Computed values

DFT (PBE) predicts that orthorhombic platinum silicide (uniaxial [100] strain of +3%) has a longest distance from Si to its first shell of neighbours of 2.907 Å and a mean transverse strain of -0.903 %. DFT (PBE) predicts that Ni$_4$GeSi$_3$ (Pm) (-0.8% (001) biaxial strain) has a longest distance from Si to its first shell of neighbours of 2.723 Å and a strain normal to the (001) plane of 0.860 %.